{"formula": "Zn₃Ta₂NbF₁₈", "sg": "Immm, No. 71", "xc": "PBEsol", "calculated band-gap energy [eV]": 0.00}
{"formula": "(112̄0) Ti₄AlGeN₂ surface", "sg": "P6̄m2, No. 187", "case": "6.0 Å thick", "xc": "r2SCAN", "calculated band-gap energy [eV]": 0.00}
{"formula": "CoNi₃", "sg": "C2/m, No. 12", "xc": "r2SCAN", "calculated band-gap energy [eV]": 0.00}
{"formula": "(100) PbSn₂Te₃ surface", "sg": "Immm, No. 71", "case": "11.2 Å thick", "xc": "r2SCAN", "remark": "doubtful: the gap is so narrow that the bands may be crossed or inverted", "calculated band-gap energy [eV]": 0.09}
{"formula": "Mg₂Al₂Se₅", "sg": "P3̄m1, No. 164", "case": "nanosheet, layer number N = 1", "xc": "evGW0@PBEsol", "calculated band-gap energy [eV]": 3.26}
{"formula": "BaSrCuGe", "case": "(112̄0)-oriented film, ~9 Å thick, indexed on the ordered crystal's axes, outermost Ba replaced by La", "xc": "HSE06", "calculated band-gap energy [eV]": 0.00}
{"formula": "(112̄0) BaSrPt surface", "sg": "P3m1, No. 156", "case": "8.8 Å thick", "xc": "HSE06", "calculated band-gap energy [eV]": 0.00}
{"formula": "(001) Pt₂NiCu₃ surface", "sg": "I4₁/amd, No. 141", "case": "11.0 Å thick", "xc": "PBEsol", "calculated band-gap energy [eV]": 0.00}